First-principles data

## Lu-doped wurtzite GaN with Lu on 8.33% of cation sites, 0 GPa, Ga$_{44}$Lu$_4$N$_{48}$ quasirandom supercell, single configuration
DFT (PBEsol) results
remark: the same calculation in r2SCAN+rVV10 missed its lab check
ε∞ (E ⊥ c): 6.00
high-frequency dielectric constant parallel to the c axis: 6.19

## gas-phase dissociation Al(OiPr)2⁻ → Al(OiPr) + OiPr⁻
ωB97M-V//ωB97X-D3(BJ) results
remark: not checked against measurements
E$_{diss}$ at 0 K: 2.52 eV

## Si adatom on Ni-terminated δ-Ni2Si(100), non-reconstructed surface, lowest-γ termination
r2SCAN meta-GGA results
remark: this method missed its lab check on pure metals' adatoms
activation energy for migration along [010]: 0.88 eV
Arrhenius activation energy for diffusion (formation + migration) in direction [010], stoichiometric material at 300 °C: 1.46 eV
migration energy E$_m$ for motion across [010]: 0.79 eV
diffusion activation energy normal to [010], including the defect formation energy, for the stoichiometric crystal at 300 °C: 1.37 eV

## clean Si(100)-p(2×2) with buckled dimers, C atom (bonded to O and Mo, and to Si of the surface) of intact adsorbed Mo(CO)6, coverage = 0.85/nm2
HSE06 ΔSCF on r2SCAN+rVV10 geometries results
remark: its lab check passed, but had no case like this; at best metastable, as a reacted form is lower; less sure, as electrons probably drifted into a level that the hole pulls down
C 1s core ionization energy (relative to the vacuum level of the surface with no adsorbate, calibrated using one experimental peak): 290.71 eV

## unimolecular decomposition of TaCl$_5$(g) to TaCl$_4$(g) and Cl(g)
PBE0-D3(BJ)//ωB97X-D3(BJ) results
remark: not checked against measurements
BDE at 0 K: 3.63 eV

## Cu$_2$O(100) with 5.6 bridging OH/nm² (model of native copper oxide), (cyclopentadienyl)trimethoxohafnium adsorbed, simulation cell cross-section 1.43 nm²
transition-state theory on HSE06-D3(BJ)//r2SCAN+rVV10 results
remark: not checked against measurements
Arrhenius activation energy of molecular desorption at 250 °C: 1.22 eV
log10 of the molecular desorption rate constant in s⁻¹ at 150 °C: 7.0
log10 of the molecular desorption rate constant in s⁻¹ at 250 °C: 9.8
log10 of the molecular desorption rate constant in s⁻¹ at 350 °C: 11.7
log10 of the molecular desorption rate constant in s⁻¹ at 450 °C: 13.0

## MoSi2-type Zr$_2$Pd, r²SCAN geometry
r2SCAN+SOC results
v$_F$ (Fermi-surface average): 5.43 ×10⁵ m/s

## amorphous SiO$_2$ with 4.1 OH/nm², reaction O-H* + Ru(cymene)(chd) → O-Ru(chd)(cymene·H)* (Ru(cymene)(chd) = (1,3-cyclohexadiene)(p-cymene)ruthenium) at a full inhibitor layer of (dimethylamino)trimethylsilane (bound by SiMe3(NMe2) + H* → SiC3H9* + C2H7N; 2.8 per nm²), less one molecule per cell,, simulation cell cross-section 1.45 nm²
HSE06-D3(BJ)//r2SCAN+rVV10 results
remark: not checked against measurements; one patch of a glass that a learned potential made; the slab has a lower form
apparent activation energy relative to the separated reactants: 1.77 eV
surface reaction barrier starting from the adsorbed state: 2.73 eV
increase in TS energy caused by the inhibitor, relative to the uninhibited surface, each at its best site: 1.42 eV
ΔE$_r$ for forming the adsorbed products from the non-interacting reactants: 0.58 eV

## amorphous Al2O3 with 7.2 F per nm², C atom (bonded to 2 O and C) of intact adsorbed acetic acid, coverage 0.90 per nm²
r2SCAN+rVV10 results
remark: one small patch, and a learned potential made the glass; the surface is metastable, as it has a lower form
smallest bond length d(C–O): 1.24 Å
C-O bond length (max): 1.29 Å
bond length d(C-C): 1.49 Å
height relative to the topmost heavy atom of the surface before adsorption: 1.1 Å

## polar orthorhombic (Pca21) HfO2 with Ba on 3.12% of the cation sites and compensating vacancies on 1.56% of the O sites, (111) film at 0% biaxial strain, one quasi-random Hf31BaO63 cell
r2SCAN meta-GGA results
remark: not checked against measurements
a-axis length: 5.268 Å
b-axis lattice parameter: 5.034 Å
lattice parameter c: 5.084 Å

## breaking of the Ge-Si bond in a cluster model of SiGe, Ge(OH)$_3$-SiH$_3$, on reaction with HF in the aqueous phase, associative pathway, 3 additional explicit waters, etchant concentration 1 mol/L
ωB97M-V/SMD//B3LYP-D4 results
remark: this method missed its lab check; ωB97M-V's barriers for Ge and SiGe are far above those from measured etch rates
gas-phase ΔE$_{el}$ part of the activation Gibbs energy at 25 °C: 136.9 kJ/mol
continuum solvation contribution to the Gibbs energy of activation at 25 °C: -17.5 kJ/mol
contribution of the zero-point energy change to the free energy of activation at 25 °C: 2.3 kJ/mol
thermal enthalpy contribution to the Gibbs free energy of activation at 25 °C: -0.4 kJ/mol
−TΔ‡S (25 °C): 49.2 kJ/mol

## amorphous HfO$_2$ with 6.7 OH/nm², reaction APTES → Si(OEt)2(C3H8N)* + OEt* (with further changes of bonds; APTES = (3-aminopropyl)triethoxysilane), simulation cell cross-section 1.19 nm²
r2SCAN+rVV10 results
remark: this method missed its lab check on barriers; a lower path may exist; one patch of a glass that a learned potential made
surface reaction barrier starting from the adsorbed state: 0.83 eV
apparent activation energy relative to the separated reactants: -1.26 eV